Simulation summary

Task: estimate the DFT (PBE) result for K4BrCl3 in No. 229.
Answer: bulk modulus K 19 GPa

Task: estimate the MACE-MPA-0 (machine-learned potential) result for Mg3CdZn2O6 in No. 156.
Answer: bulk modulus K 112 GPa

Task: estimate the MACE-MPA-0 (machine-learned potential) result for TiMo3N2 in No. 44.
Answer: bulk modulus K 259 GPa

Q: What does PET-OMAD-S (machine-learned potential) give for Cu4Cd2Sn2Te7S in No. 8?
A: The bulk modulus K is 50 GPa.

Task: estimate the PET-MAD-S 1.6 (machine-learned potential) result for Li2GeSe2S in No. 9.
Answer: bulk modulus K 32 GPa

Task: estimate the WC result for Ag2AlGaTe4 in No. 82.
Answer: bulk modulus K 52 GPa

Task: estimate the PET-OMAD-S (machine-learned potential) result for BaCuGaP2 in I-4m2.
Answer: bulk modulus K 61 GPa

Task: estimate the PET-MAD-S 1.6 (machine-learned potential) result for W3GeSi5 in Imm2.
Answer: bulk modulus K 197 GPa

Task: estimate the DFT (PBEsol) result for InP.
Answer: bulk modulus K 68 GPa
As measured, it has a bulk modulus of 72.5 GPa.

Task: estimate the GFN1-xTB (tight binding) result for Al6SbP2As3 in Cm.
Answer: bulk modulus K 70 GPa

Q: What does revPBE give for cubic SrSnO3 in No. 221?
A: The bulk modulus K is 128 GPa.

Task: estimate the MACE-MPA-0 (machine-learned potential) result for Ta2Nb4C3N3 in P3m1.
Answer: bulk modulus K 320 GPa

Task: estimate the GFN1-xTB (tight binding) result for In7AlN8 in No. 111.
Answer: bulk modulus K 79 GPa

Task: estimate the MACE-MPA-0 (machine-learned potential) result for Ca2PbO4 in No. 55.
Answer: bulk modulus K 107 GPa

Task: estimate the GFN1-xTB (tight binding) result for SnCSi22 in P1.
Answer: bulk modulus K 90 GPa

Task: estimate the DFT (PBEsol) result for Pb2HfZrO6 in No. 123.
Answer: bulk modulus K 176 GPa